Calculated properties

* PtPd3P (C2/m): HSE06 DOS within ~0.2 eV of E$_{F}$ 0.308 states/eV per atom
* Mo$_{5}$Sb$_{4}$ (I4/m): PBEsol DOS within ~0.4 eV of E$_{F}$ 0.633 states/eV per atom
* Mg$_{5}$S$_{4}$Se (I4/mmm): HISS computed min. direct gap 4.239 eV
* VMo$_{2}$WTe$_{8}$ (P$\bar{6}$m2), Sb substitutional on W ($\mathrm{Sb_{W}}$), substitution level 1/4: rVV10 (remark: doubtful: the moment doesn't fit the electron count, so bands are partly filled on this k-mesh) total magnetic moment per cell 4.105 Bohr magnetons, largest single-site spin moment (m$_{max}$) 1.034 Bohr magnetons